Within DD-r2SCAN, a Ta interstitial defect in sapphire (Al2O3) (net spin moment: 1 μB for charge +2, 2 μB for charge +1) (remark: one charge is never the lowest (negative U)) is found to have a configuration coordinate displacement ΔQ for the +2/+1 transition of 1.43 amu^½ Å and a largest shift in atomic position between the relaxed +2 and +1 charge states of 0.12 Å.
B incorporated on the Ga sublattice adjacent to Li incorporated on the Ga sublattice in alpha-GaN (net spin moment: 0 μB for charge 0, 1 μB for charge -1) was studied in DD-r2SCAN (remark: the same atoms are lower as another defect), where its configuration coordinate displacement ΔQ for the 0/-1 transition equals 4.75 amu^½ Å and its largest shift in atomic position between the relaxed 0 and -1 charge states equals 0.64 Å.